First-principles data

When CdHgScNa in P4mm, No. 99 is calculated with revPBE, the density of states within about 0.2 eV of the Fermi energy is 0.716 states/eV per atom and the average Fermi velocity is 3.998 10⁵ m/s.
We ran PBE on neutral antisite Nb on the Al sublattice (Nb(Al)) (next to 8 Al, 3 Nb and 1 Ta) in ordered Ta₀.₅Nb₀.₅Al₃ in C2/m, No. 12 (24-atom supercell) and found that its average outward displacement of the defect's nearest neighbors is -0.003 Å and its maximum host-atom displacement is 0.055 Å.
When neutral antisite Pd on the Si sublattice (Pd(Si)) in Pd₂Si in Pnma, No. 62 (24-atom supercell) is calculated with r2SCAN, the density of states within about 0.4 eV of the Fermi energy is 0.282 states/eV per atom.
When ordered Zr₀.₇₅Ti₀.₂₅Li in I4mm, No. 107 is calculated with PBEsol, the formation energy from the elements is 0.1 eV/atom.
When ordered KBr₀.₅I₀.₅ in P4/mmm, No. 123 is calculated with PBE, the a-axis lattice constant is 4.189 Å, the length of lattice vector c is 8.372 Å, the mass per unit volume is 3.222 g/cm3, the average distance from each atom to its closest neighbor is 3.599 Å and the shortest nearest-neighbor distance is 3.571 Å.
When a free-standing 2D crystal of Sb₂Te₃ in R3̄m, No. 166 (thickness of 3 layers) is calculated with PBE+D3(BJ), the CBM depth below vacuum is 4.3 eV.
When TiSi in Cmmm, No. 65 is calculated with r2SCAN, the a-axis lattice constant is 3.651 Å, the length of lattice vector b is 4.144 Å and the length of lattice vector c is 3.809 Å.
When the (0001) surface of beta-Ge3N4 in P63/m (6.2 Å film) is calculated with HSE06@PBE, the CBM depth below vacuum is 4.8 eV.